[LDA] RbLiRhF6 (space group P312): energy of formation = -2.3 eV/atom
[r2SCAN+rVV10] NbFeSr2O6 (space group C2/m), -1.2% uniaxial strain along [010] (remark: not the ground state): largest spin moment on one atom = 4.056 μB, energy relative to the unstrained cell = 1.397 meV/atom, uniaxial stress, positive in tension = -3.035 GPa
[PBEsol] Cu3AgGa2Al2Te8 (space group C2), +0.8% biaxial strain in the (001) plane: volume = 28 Å³/atom
[PBEsol] Cd2MgTe3 (space group C2), +3% shear strain between [100] and [010]: calculated smallest direct gap = 0.710 eV
[HSE06] CdPb4Te5 (space group P-6m2): calculated band gap = 0.4 eV
[MACE-MPA-0 (machine-learned potential)] Zr6GeSb (space group Pm-3) (remark: without LO-TO splitting): top optical phonon = 204 cm-1
[PBEsol] TiAu3NaTe4 (space group P-43m): energy of formation = -0.4 eV/atom
[rVV10] C18H12N2S2 (space group P-1): calculated smallest direct gap = 0.728 eV